Computed values

[PBEsol] α-cristobalite SiO₂(101) slab bearing 4.9 single silanols (≡Si-OH) per square nanometer of surface, band of the rock of CH3 bonded to C (mixed with the rock of CH2 bonded to C and N; N-C stretch of CH2 bonded to C and N; the highest in wavenumber of 7 such; one mode per cell) at the reacting site after the step O-H* + Hf(NEt2)4 → O-Hf(NEt2)3* + HNEt2, A_cell = 1.6 nm² (remark: not checked against measurements; the product may have lower forms): IR band intensity per simulation cell (electric field along the surface normal) = 0.1 km/mol